DFT results

At the HSE06+D3 level, TaNbI6Br2 [C2] (uniaxial strain ε = +1.5% along [010]) shows a volume of 36.4 Å³/atom.